First-principles data

r²SCAN+rVV10 predicts that an inhibitor layer of CF3COOH (bound by CF3COOH + NH2* → C2O2F3* + NH3) on amorphous Si3N4 with 4.3 NH2 and 4.3 NH per nm² (1.16 nm² cell, 0.9 molecules per nm²) (remark: one patch of a glass that a learned potential made; the slab has a lower form) has an average oxygen–silicon distance for the bonds that attach the adsorbate to the surface of 1.74 Å, an average Bader charge on each molecule's largest adsorbed fragment of -0.91 e and a difference in cell dipole moment, inhibited minus uninhibited surface (positive if its positive end points outward) of -0.39 e Å.

r²SCAN+rVV10 predicts that a full inhibitor layer of methanesulfonic acid (bound by MeSO3H + OH* → CH3SO3* + H2O) on OH-terminated amorphous SiO$_2$ (4.1 OH nm⁻²) (supercell area 1.45 nm², surface density 3.4 molecules per nm²) (remark: one patch of a glass that a learned potential made; the slab has a lower form) has an average oxygen–silicon distance for the bonds that attach the adsorbate to the surface of 1.65 Å, an average Bader charge on each molecule's largest adsorbed fragment of -0.85 e and a difference in cell dipole moment, inhibited minus uninhibited surface (positive if its positive end points outward) of 0.15 e Å.

r²SCAN+rVV10 predicts that an inhibitor layer of butanal (bound by butanal + H* → C4H9O*) on Si(100)-(2×1) with two H per dimer, one on each dimer atom (supercell area 1.18 nm², surface density 0.8 molecules per nm²) (remark: this layer may not form) has an average oxygen–silicon distance for the bonds that attach the adsorbate to the surface of 1.65 Å, an average Bader charge on each molecule's largest adsorbed fragment of -0.84 e and a difference in cell dipole moment, inhibited minus uninhibited surface (positive if its positive end points outward) of 0.09 e Å.